At the HSE level, the Cr-Cu compound Cr₅Cu [Cmmm, orthorhombic] shows a density of states within about 0.2 eV of the Fermi level of 0.629 states/eV per atom. At the HSE level, the Sc-Rh-Ga-Al compound ScRhGaAl₄ [P4/mmm, tetragonal] shows a density of states within about 0.2 eV of the Fermi level of 0.224 states/eV per atom, a shear modulus (Hill average) of 66.96 GPa, a Young's modulus (Hill average) of 166.5 GPa, an elastic constant C11 of 219.3 GPa, an elastic constant C12 of 40.09 GPa and an elastic constant C13 of 62.21 GPa. At the r2SCAN+SOC level, the Sr-Ag-Cu compound SrAg₂Cu [R3m, rhombohedral] shows a density of states within about 0.2 eV of the Fermi level of 0.369 states/eV per atom and a mean Fermi velocity of 7.547 10⁵ m/s. At the LDA level, yttrium tantalum nitride (YTaN₂) [P6₃/mmc, hexagonal] shows a density of states within about 0.2 eV of the Fermi level of 0.041 states/eV per atom. At the rVV10 level, Ge2 Si4 Ti2 V1 [C222, orthorhombic] shows a density of states within about 0.2 eV of the Fermi level of 0.375 states/eV per atom. According to r²SCAN, the Ti-Ga-Al compound TiGaAl [P4/nmm, tetragonal] has a density of states within about 0.2 eV of the Fermi level of 0.506 states/eV per atom, a Drude plasma energy (mean over directions) of 3.384 eV, a Drude plasma energy (along c) of 3.630 eV, a resistivity times mean free path, ρλ (mean over directions) of 15.57 10⁻¹⁶ Ω m², a resistivity times mean free path, ρλ (in the basal plane) of 17.01 10⁻¹⁶ Ω m² and a resistivity times mean free path, ρλ (along c) of 13.32 10⁻¹⁶ Ω m². At the MN15-L level, the Ti-Cr compound Ti₂Cr [Cmcm, orthorhombic] (+1.2% [010] uniaxial strain) shows a density of states within about 0.2 eV of the Fermi level of 1.319 states/eV per atom. According to GGA-PBEsol, the Pd-Li-Sn compound Pd₂LiSn [Fm3̄m, cubic] has a density of states within about 0.2 eV of the Fermi level of 0.397 states/eV per atom and a mean Fermi velocity of 8.690 10⁵ m/s. According to GGA-PBEsol, Rb2NaZnF6 [I4/mmm] (on the lattice of K2NaZnF6) (remark: doubtful: the average over energy may be far from the value at the Fermi level itself, and can even change the other way) has a density of states within about 0.2 eV of the Fermi level of 0.838 states/eV per atom. According to optB88-vdW, scandium rhodium platinum boride (ScRh₂PtB) [P4/mmm, tetragonal] has a density of states within about 0.2 eV of the Fermi level of 0.062 states/eV per atom. At the GGA-PBEsol level, zirconium disilicide [P6/mmm, hexagonal] shows a density of states within about 0.2 eV of the Fermi level of 0.515 states/eV per atom, a mean Fermi velocity of 7.324 10⁵ m/s, a Drude plasma energy (mean over directions) of 7.159 eV, a Drude plasma energy (in the basal plane) of 7.059 eV, a Drude plasma energy (along c) of 7.354 eV and a resistivity times mean free path, ρλ (mean over directions) of 7.921 10⁻¹⁶ Ω m². According to r2SCAN+rVV10, orthorhombic nickel monosilicide [Pnma, orthorhombic] (-1% [001] uniaxial strain) has a density of states within about 0.2 eV of the Fermi level of 0.241 states/eV per atom, an energy relative to the unstrained cell of 0.492 meV/atom and a uniaxial stress, positive in tension of -1.557 GPa. At the HISS+SOC level, Y2SnN2 [I4/mmm] shows a density of states within about 0.2 eV of the Fermi level of 0.112 states/eV per atom. According to MS-PBEl, Co2AlSi2 [P-3m1] (+2% biaxial strain in the (0001) plane) has a density of states within about 0.2 eV of the Fermi level of 0.322 states/eV per atom, an energy relative to the unstrained cell of 10.42 meV/atom and a mean in-plane stress, positive in tension of 6.767 GPa. At the GGA-PBEsol level, Fe2RuGa3 [P4/mmm] shows a density of states within about 0.2 eV of the Fermi level of 0.986 states/eV per atom, a spin polarisation near the Fermi level of -54.69 %, a shear modulus (Hill average) of 89.45 GPa, a Young's modulus (Hill average) of 232.5 GPa, an elastic constant C11 of 257.8 GPa and an elastic constant C12 of 135.2 GPa. According to r2SCAN+D3(BJ), Pt3 Se4 Te2 [P3m1, trigonal] (at a pressure of 1 GPa) has a density of states within about 0.2 eV of the Fermi level of 0.289 states/eV per atom.